According to GGA-PBEsol, CaNiSi [P4/nmm, No. 129] has a formation energy from the elements of -0.61 eV/atom. At the HSE level, ZrAu4 [I4/m] shows a formation energy from the elements of -0.44 eV/atom. At the GGA-PBEsol level, VAg2 [P6/mmm, No. 191] (remark: not the ground state; doubtful) shows a formation energy from the elements of 0.40 eV/atom. At the GGA-PBEsol level, Ta2Al [Cmcm, No. 63] shows a formation energy from the elements of -0.12 eV/atom. When Ta2Al (P42/mnm) is measured, the formation enthalpy is -34.2 kJ/mol (298 K, Knudsen effusion mass spectrometry). At the HSE level, ordered Hf1.5Ti0.5BiP [P3m1, No. 156] shows a formation energy from the elements of -0.92 eV/atom. At the BEEF-vdW level, LaPdAl [P-6m2, No. 187] shows a formation energy from the elements of -0.72 eV/atom. According to r²SCAN, AuAgSn [F-43m, No. 216] has a formation energy from the elements of -0.05 eV/atom. At the HSE level, InAl5As3P3 [P3m1, No. 156] shows a formation energy from the elements of -0.60 eV/atom. At the r²SCAN level, AgBC4P4 [P-43m, No. 215] shows a formation energy from the elements of 0.95 eV/atom. According to PET-OMat-S (machine-learned potential), Sn6S3SeTe2 [C2/m, No. 12] has a formation energy from the elements of -0.37 eV/atom. According to DFT-LDA, strontium disulfide (SrS2) [I4/mcm, No. 140] has a formation energy from the elements of -1.60 eV/atom. According to HSE, SrMg3Si2 [Pn-3m, No. 224] (remark: doubtful: it includes the strain energy of another functional's geometry) has a formation energy from the elements of -0.05 eV/atom.